Calculated properties

Calculations on a Sr2NiO3Cl(100) slab [P4/nmm, no. 129] (9.5 Å thick film) with r2SCAN+rVV10 yield an E_vac − E_F of 4.56 eV.

With PET-OMAD-S (machine-learned potential), we obtain for CaZnP [C2/m, no. 12] a ΔE_f of -0.78 eV per atom.